The (010) surface of FeAsTe (P21/c) (no spin) was studied in r2SCAN+rVV10, where its γ_surf equals 1.32 J m⁻².
Within r2SCAN, the (102) surface of CuHg2BS4 (I-4) is found to have a γ_surf of 0.29 J m⁻².